Simulation summary

Formula; Symmetry; System; experiment; Theory; Remark; Specific surface energy [J/m^2]
TeSe; C2, #5; (1 0 0) surface plane, 11.1 Å film; -; PBEsol; -; 0.47
TiNbSi2; Immm, #71; (1 0 0) surface plane, 5.4 Å film; -; PW91; doubtful: it includes the strain energy of another functional's geometry; 1.95
InAl4P3As2; Cm, #8; (0 1 0) surface plane, 4.0 Å film; -; PET-OMat-S (machine-learned potential); -; 0.58
B3BiAsSb; P3m1, #156; (11-20) surface plane, 3.7 Å film; -; PET-OMat-S (machine-learned potential); -; 0.74
β-brass (CuZn); Pm-3m; (110) surface, 12.5 Å film; -; PBEsol; doubtful: it includes the strain energy of another functional's geometry; 1.44
Pt2STe; P21/m, #11; (0 1 0) surface plane, 7.5 Å film; -; PET-OMAD-S (machine-learned potential); -; 0.97
Al6SbAs5; P31m; (10-10) surface, 6.1 Å film; -; PBEsol; -; 0.74
Pb2SSe; R-3m, #166; (11-20) surface plane, 4.2 Å film; -; PBE; doubtful: it includes the strain energy of another functional's geometry; 0.16
CsNaAu2; P4/mmm; (110) surface, 8.3 Å film; -; PBE; -; 0.15
Nb2CO; P-6m2, #187; (11-20) surface plane, 4.5 Å film; -; SevenNet-0 (machine-learned potential); -; 1.63
Hf2Zr2AuCu; C2/m, #12; (1 0 0) surface plane, 11.2 Å film; -; PBE; doubtful: it includes the strain energy of another functional's geometry; 2.31
Ga2PAs; Pmn21; (100) surface, 7.9 Å film; -; revPBE+D3(BJ); -; 0.92
W3Ge2Si4; C2/m; (010) surface, 9.1 Å film; -; PBE; doubtful: it includes the strain energy of another functional's geometry; 2.07
Zr2Ir; I4/mcm, #140; (1 0 1) surface plane, 6.4 Å film; -; PET-MAD-S 1.6 (machine-learned potential); -; 1.97
trigonal tellurium; P3121, #152; (10-11) surface plane, 5.3 Å film; -; PET-MAD-S 1.6 (machine-learned potential); -; 0.48
manganese tungstate; P2/c, #13; (0 0 1) surface plane, 10.0 Å film; -; r2SCAN; doubtful: it includes the strain energy of another functional's geometry; 1.14
Ga2Al2SbAs3; R3m, #160; (11-20) surface plane, 8.3 Å film; -; r2SCAN; doubtful: it includes the strain energy of another functional's geometry; 0.67
HfMoO5; Cm, #8; (0 1 0) surface plane, 9.6 Å film; -; r2SCAN; -; 0.37
Sc4InN5; Immm, #71; (0 1 0) surface plane, 9.0 Å film; -; r2SCAN; -; 1.25
magnesium oxide; -; (1 1 0) surface plane, 6.0 Å film; MgO (Fm-3m): mean surface energy 1 J/m² (298 K, in vacuum); PBE; -; 2.08
Ga3AlAs4; Cm, #8; (0 1 0) surface plane, 8.2 Å film; -; PBE; -; 0.59
CrB-type strontium monosilicide; Cmcm, #63; (0 0 1) surface plane, 12.2 Å film; -; PET-OMAD-S (machine-learned potential); -; 0.69
MgFeF4; Cmmm, #65; (1 0 0) surface plane, 6.7 Å film; -; PET-OMat-S (machine-learned potential); -; 0.54
β-cobalt; -; (0 0 1) surface plane, 15.6 Å film; Co (Fm-3m): mean surface energy 2.282 J/m² (high temperature, near melting point); rev-vdW-DF2; doubtful: it includes the strain energy of another functional's geometry; 2.88
KF; Fm-3m; (110) surface, 16.9 Å film; -; r²SCAN+rVV10; doubtful: it includes the strain energy of another functional's geometry; 0.55
ZnSiP2; P3m1; (11-20) surface, 7.5 Å film; -; MS2; doubtful: it includes the strain energy of another functional's geometry; 0.57
diaspore (HAlO2); -; (0 1 0) surface plane, 5.7 Å film; HAlO2 (boehmite, Cmcm): mean surface energy 0.5 J/m² (surface enthalpy); PBE; doubtful: it includes the strain energy of another functional's geometry; 1.42
Cd3HgZnTe5; Cm, #8; (0 1 0) surface plane, 9.1 Å film; -; r2SCAN; doubtful: it includes the strain energy of another functional's geometry; 0.23
In2GaAsSb2; P3m1, #156; (11-20) surface plane, 4.4 Å film; -; PBEsol; -; 0.40
NiCu4; C2/m, #12; (1 0 0) surface plane, 7.1 Å film; -; r2SCAN; doubtful: it includes the strain energy of another functional's geometry; 1.94
α-tantalum hemicarbide; -; (10-10) surface plane, 13.4 Å film; -; PBE; doubtful: it includes the strain energy of another functional's geometry; 3.81
HfSnO4; Cmmm, #65; (1 0 0) surface plane, 10.1 Å film; -; SevenNet-l3i5 (machine-learned potential); -; 0.94